Calculations on In$_{4}$BP$_{3}$Sb$_{2}$ (space group Cm) with r²SCAN yield an average nearest-neighbor distance for phosphorus atoms of 2.355 Å.

With rVV10, we obtain for P2SSe2 (space group C2/m) an average nearest-neighbor distance for phosphorus atoms of 2.269 Å.

With r²SCAN, we obtain for Ca$_{5}$P$_{8}$ (space group C2/m) an average nearest-neighbor distance for phosphorus atoms of 2.161 Å.